crystal, space group, case, theory, remark, result
Ruddlesden–Popper Sr3Ti2O7, -, +1.5% (100) biaxial strain, DD-RSH-CAM, -, calculated minimum direct band gap 4.942 eV
Ag2 Cu1 Fe1 O8 P2, P-4, -, HSE06, doubtful: it relaxed to a cell whose proportions differ from the given one's by over 8%, formation energy -1.60 eV/atom
As1 Bi1 Fe2 N1 Sr2, Cm, -, PET-OMat-S (machine-learned potential), -, formation energy -0.52 eV/atom
CH6BF4N3, R3m, 2 GPa, r2SCAN, -, hole effective mass (harmonic mean over directions) 3.238 m₀
Cd1 Cl3 Li1, C2/m, -, r2SCAN+D3(BJ), -, electron effective mass 0.50 m₀
Ca3 Co1 O1, Pm-3m, -, r2SCAN-L, -, formation energy -1.08 eV/atom
Pb4Zn4S7Se, P3m1, -, r2SCAN, -, formation energy -0.66 eV/atom
Os1 Pt3 Si4 Y2, P-4m2, +2.4% (001) biaxial strain, HSE06, -, V/N 17.2 Å3/atom
AuZn2, Immm, -, PET-OMat-S (machine-learned potential), doubtful, formation energy -0.19 eV/atom
Ga2 O6 Si1 Zn1, P-6m2, -, r2SCAN+rVV10, -, calculated VBM–CBM gap 0.00 eV
Co10 Fe1 Ni1, Pmm2, 10 GPa, r2SCAN, -, total magnetic moment per atom 1.68 μB per atom
Al4 Ge4 S1 Te3, Pm, -, r2SCAN+rVV10, -, electron effective mass 0.27 m₀